DFT results

formula & space group & system & theory & remark & result \\
\hline
Si–N bond cleavage by F⁻ in the silicon nitride cluster model SiF3-N(SiH3)2 in aqueous solution & - & 4 further explicit waters, etchant at 1 mol/L, associative path & LC-ωPBE-D3(BJ)/SMD//B3LYP-D4 & this method missed its lab check; no saddle was found, so a constrained structure stands in for it; in ωB97M-V/SMD it lies below a neighboring minimum, so is no barrier from that side & Gibbs free energy change at 25 °C from the separated reactants to transition state 1 (Si-F bond-forming step) 31.5 kJ mol⁻¹ \\
initially bare Cu(111), then modified (added O: 4.6 per nm²) & - & recoil ejection of CuO from the surface, kick along the outward normal to the group CuO as a whole with ligands that it shared with its neighbours, which has 9 Cu-Cu and 2 O-Cu bonds to the surface and whose Cu lies 1.10 Å below the highest atom, 0.66 nm² cell at 0 K & r2SCAN molecular dynamics & not checked against measurements & estimated kinetic energy of outward center-of-mass motion of escaped CuO for a recoil of 7.869 eV 0.07 eV; estimated kinetic energy of outward center-of-mass motion of escaped CuO for a recoil of 8.116 eV 0.40 eV; estimated kinetic energy of outward center-of-mass motion of escaped CuO for a recoil of 8.633 eV 0.71 eV; estimated kinetic energy of outward center-of-mass motion of escaped CuO for a recoil of 9.21 eV 1.07 eV \\
Ge(100)-(2×1) with one SH and one H on each dimer, all SH on the same side of the dimer row & - & recoil ejection of H from the surface, kick along the outward normal to the H atom, which has 1 H-S bond to the surface and is outermost, 1.28 nm² cell at 0 K & HSE06 on r2SCAN geometries & the same calculation in r2SCAN missed its lab check on differences between elements' cohesive energies & neutral H removal energy at frozen geometry 3.77 eV \\
4H-SiC(000-1) slab whose top C atoms each carry one H, after adsorbing 12.2 O per nm² & - & removal of one surface atom as CO2(g), 0.98 nm² cell & HSE06//r2SCAN+rVV10 & not checked against measurements; a rebuilt layer, which a real surface needn't reach; an upper bound; on the hexagonally stacked one of this polytype's two terraces & energy required for removal at the least strongly held site found, any ligands being taken from the surface 8.74 eV \\
β-phase Si3N4(0001) with mixed surface termination, 6.0 NH2 plus 6.0 NH per nm² & - & etch step (*N)2SiF2 + HF(g) + HF(g) → (*N)SiF3 + *NH + HF(g) (HF breaking the Si-N back bond, with a second HF as the proton's relay; once the site has reacted with 1 HF; the site also has a dative bond to *NH2), 1.50 nm² cell & RPBE//r2SCAN+rVV10 & r2SCAN+rVV10 missed its lab check on barriers; a barrierless path may exist; a higher saddle may lie on the way; a lower path may exist; the saddle covers only a later part of the step; the saddle covers only part of the step & E_TS − E_products(ads) 0.56 eV \\
the third transition state in the aqueous cleavage of the Si-N bond of SiF3-NHSi(NH2)3 (a cluster model of silicon nitride) by water (helped by H3PO4) & - & 3 further explicit waters, etchant at 1 mol/L, associative path; at this point: H transfer & B3LYP-D4/C-PCM & - & distance between the central Si and the leaving N 1.807 Å; magnitude of the imaginary vibrational frequency 748 cm⁻¹ \\
amorphous SiBCN network in which 8% of the atoms are hydrogen (simulation cell Si28B24N54C8H10) & - & reaction B-N + HBr → B-Br + H-N of one molecule with one B-N bond, at one 1.45 Å bond picked for a low transition state, with the attacked B bonded to 3 N, and the leaving N to 1 H and 2 B at angles of 104° and 118° to the bond, in the product & r2SCAN+rVV10 & the glass is a bond-switching model; the molecule splits at another bond first; the attacked bond doesn't fully break & separation between the B under attack and the departing N 1.56 Å; B–Br distance (attacked atom to the molecule's Br) 2.21 Å; r(Br_mol···H_transferred) 2.70 Å; distance d(N–H) between the leaving and transferred atoms 1.03 Å \\
monoclinic HfO2 & P21/c & Nb on Hf's site next to a vacancy of O, charge -1, spin 1, on the O site with 4 Hf at a mean 2.20 Å, about C1 symmetry, nucleus: Hf with 7 O at 2.04 to 2.28 Å, 3.32 Å from the atom with the most spin & DD-PBE0 on HSE06 geometries & - & integrated spin magnetization in the atom's Voronoi volume 0.005 electrons \\
N3≡Ga• + OH near the polar-face Si3N4/GaN interface & - & 0.6 Å into the GaN from interface 1, the Ga face, (0001), of GaN against Si3N4 & HISS & one site in one model; the site was built around H, so may be tight; a lower structure may be missing; the passivant also bonds to other atoms; its depth differs with its charge; not checked against measurements & binding energy (positive if bound) relative to a free OH radical, charge 0 before and after 5.51 eV; OH removal energy to a free OH radical with E_F at the GaN valence-band maximum 2.39 eV; binding energy of OH relative to the free radical (positive = bound), Fermi energy at the GaN gap centre 4.42 eV \\
cubic diamond (carbon) & - & Fe in an interstitial position, neutral, 2 unpaired electrons & PBEsol (partly with r2SCAN force constants) + T-matrix & not checked against measurements; leaves out scattering by the defect's spin or reorientation; from a small supercell, whose images affect the defect strongly & lowest resonant phonon-scattering frequency, sharp or broad, from the scattering phase shifts 7.2 THz \\
clean (111) surface of palladium & - & surface Pd atom (bonded to 9 Pd, and to Si of the adsorbate; 0.1 Å above the adsorbate-free surface's top heavy atom; Pd-Pd 2.73 to 2.80 Å, Pd-adsorbate Si 2.61 Å) beside reacted SiH2Cl2 (split into Cl2Si (on Pd) and 2 × H (on Pd)), coverage 0.95 per nm² & PBEsol ΔSCF on r2SCAN+rVV10 geometries & its lab check passed, but had no case like this; other products may be lower & binding energy of the Pd 3d5/2 photoemission line (zero at the Fermi level, calibrated using one measured line) 335.06 eV; Pd 3d5/2 binding energy shift relative to the substrate peak -0.02 eV \\
hexagonal zinc(II) oxide & P6_3mc, #186 & wurtzite structure, in uniaxial strain normal to (10-10), lateral lattice held & DFT-r2SCAN & - & minimum eigenvalue of the acoustic tensor at 15% tensile strain 30.4 GPa \\